Ag3Sn2Si3P6 (I-43m, #217), at T = 300 K
functional: r2SCAN
frequency below which phonons contribute 50% of κL in 100 nm grains: 42 cm^-1
frequency below which phonons contribute 90% of κL in 100 nm grains: 289 cm^-1

MnFeP4O12 (C2/c, #15), at T = 300 K
functional: r2SCAN+U
frequency below which phonons contribute 90% of κL in 100 nm grains: 267 cm^-1

Yb3Ga5O12 (Ia-3d), at 600 K
functional: r2SCAN
frequency below which phonons contribute 50% of κL in 100 nm grains: 48 cm^-1
frequency below which phonons contribute 90% of κL in 100 nm grains: 155 cm^-1

albite (NaAlSi3O8), at T = 300 K
functional: r2SCAN
frequency below which phonons contribute 50% of κL in 100 nm grains: 159 cm^-1

heidornite (Na2Ca3B5O8(SO4)2(OH)2Cl), at T = 300 K
functional: r2SCAN
frequency below which phonons contribute 50% of κL in 100 nm grains: 70 cm^-1
frequency below which phonons contribute 90% of κL in 100 nm grains: 455 cm^-1

Ba2YBiO6 (R-3, #148), at T = 300 K
functional: r2SCAN
frequency below which phonons contribute 50% of κL in 100 nm grains: 112 cm^-1
frequency below which phonons contribute 90% of κL in 100 nm grains: 302 cm^-1

Gd(SO4)Cl (P21/c), at 300 K
functional: r2SCAN
frequency below which phonons contribute 50% of κL in 100 nm grains: 59 cm^-1

ZrSe2 (P63mc), at 300 K
functional: r2SCAN+rVV10
frequency below which phonons contribute 50% of κL in 100 nm grains: 64 cm^-1
frequency below which phonons contribute 90% of κL in 100 nm grains: 140 cm^-1

P2O5 (Fdd2, #43), at T = 300 K
functional: r2SCAN
frequency below which phonons contribute 50% of κL in 100 nm grains: 152 cm^-1
frequency below which phonons contribute 90% of κL in 100 nm grains: 434 cm^-1

Pb8Zn(BO3)6 (R-3, #148), at T = 300 K
functional: r2SCAN
frequency below which phonons contribute 50% of κL in 100 nm grains: 27 cm^-1

CaAl2SiO4(OH)4 (I4_1/a, #88), at T = 300 K
functional: r2SCAN
frequency below which phonons contribute 90% of κL in 100 nm grains: 343 cm^-1

CaLaO(BO3) (Pnma, #62), at T = 300 K
functional: r2SCAN
frequency below which phonons contribute 90% of κL in 100 nm grains: 342 cm^-1

BiAl(BO3)2 (C2), at 300 K
functional: r2SCAN
frequency below which phonons contribute 90% of κL in 100 nm grains: 293 cm^-1

α-BiB3O6 (C2, #5), at T = 300 K
functional: r2SCAN
frequency below which phonons contribute 50% of κL in 100 nm grains: 72 cm^-1
frequency below which phonons contribute 90% of κL in 100 nm grains: 589 cm^-1

RbIn(SeO4)2 (R-3), at 300 K
functional: r2SCAN
frequency below which phonons contribute 50% of κL in 100 nm grains: 48 cm^-1

Tm(OH)2Cl (Pnma), at 300 K
functional: r2SCAN+rVV10
frequency below which phonons contribute 90% of κL in 100 nm grains: 303 cm^-1